gas-phase dissociative ionization e⁻ + InMe(NMe2) → InMe + NMe2⁺ (rearranged) + 2 e⁻ / ωB97M-V//ωB97X-D3(BJ) (remark: not checked against measurements) / thermochemical threshold energy at 0 K: 6.78 eV
gas-phase ion-pair formation e⁻ + NbCl4(NHtBu) → NbCl3(NHtBu)⁺ + Cl⁻ + e⁻ / B2GP-PLYP-D3(BJ)//ωB97X-D3(BJ) (remark: not checked against measurements) / thermochemical threshold energy at 0 K: 6.40 eV
gas-phase dissociative electron attachment e⁻ + NbEtCl4 → NbCl4 + C2H5⁻ / CCSD(T)//ωB97X-D3(BJ) (remark: not checked against measurements; some of this molecule's thresholds have a large triples correction) / thermochemical threshold energy at 0 K: 1.87 eV
gas-phase dissociative ionization e⁻ + LaPhCl2 → LaCl2 + Ph⁺ + 2 e⁻ / PBE0-D3(BJ)//ωB97X-D3(BJ) (remark: not checked against measurements) / thermochemical threshold energy at 0 K: 11.51 eV
the gas-phase dissociative ionization e⁻ + Co(CO)2(NO)(SMe2) → Co(CO)(NO)(SMe2)⁺ + CO + 2 e⁻ / PBE0-D3(BJ)//ωB97X-D3(BJ) (remark: not checked against measurements) / thermochemical threshold energy at 0 K: 7.96 eV
gas-phase dissociative electron attachment e⁻ + Hf(NiPr2)(OMe)3 → Hf(OMe)3⁻ + NiPr2 / PBE0-D3(BJ)//ωB97X-D3(BJ) (remark: not checked against measurements) / thermochemical threshold energy at 0 K: 3.52 eV
gas-phase dissociative ionization e⁻ + PtMe3(NH2) → PtMe3 + NH2⁺ + 2 e⁻ / B2GP-PLYP-D3(BJ)//ωB97X-D3(BJ) (remark: not checked against measurements) / thermochemical threshold energy at 0 K: 13.72 eV
gas-phase GeF₄⁺ production via e⁻ + GeF₄(NH₃) → GeF₄⁺ + NH₃ + 2e⁻ / CCSD(T)//ωB97X-D3(BJ) (remark: not checked against measurements) / thermochemical threshold energy at 0 K: 15.74 eV
gas-phase dissociative electron attachment e⁻ + AsMe2(NEt2) → AsMe(NEt2)⁻ + CH3 / ωB97M-V//ωB97X-D3(BJ) (remark: not checked against measurements) / thermochemical threshold energy at 0 K: 1.88 eV
gas-phase dissociative ionization e⁻ + SbCl3(NHMe2) → SbCl2(NHMe2)⁺ + Cl + 2 e⁻ / B2GP-PLYP-D3(BJ)//ωB97X-D3(BJ) (remark: not checked against measurements) / thermochemical threshold energy at 0 K: 9.50 eV
gas-phase dissociative ionization e⁻ + PMe2(tBu) → PMe(tBu)⁺ + CH3 + 2 e⁻ / r2SCAN-D4//ωB97X-D3(BJ) (remark: not checked against measurements) / thermochemical threshold energy at 0 K: 10.15 eV
gas-phase dissociative ionization e⁻ + YCp2(SiH3) → YCp(SiH3)⁺ + Cp + 2 e⁻ / ωB97M-V//ωB97X-D3(BJ) (remark: not checked against measurements) / thermochemical threshold energy at 0 K: 10.26 eV